Crystal; Symmetry; Case; Functional; Remark; Result
C8H9IN2O3; P-1, triclinic; -; rVV10; doubtful; electron band mass 3.19 m_e
AuSn; Cmmm, orthorhombic; -; PBEsol; -; bulk elastic modulus 91 GPa
ordered ScTe0.75Se0.25; Cmmm, orthorhombic; Imma ordering, 42% unlike pairs; PET-MAD-S 1.6 (machine-learned potential); -; bulk elastic modulus 68 GPa
Sc4As3N; Pm-3m; -; PET-OMat-S (machine-learned potential); without LO-TO splitting; highest Γ-point phonon frequency 303 cm⁻¹